Simulation summary

Q: What does r2SCAN on HSE06 geometries give for an O interstitial in cubic In2O3 (charge +1, spin 1/2, about C1 symmetry, nucleus: In with 6 O at 2.12 to 2.24 Å, 4.62 Å from the atom with the most spin)?
A: The CQ(¹¹⁵In) is 138 MHz and the ∫(ρ↑ − ρ↓) dV over the atom's Voronoi cell is 0.000 electrons.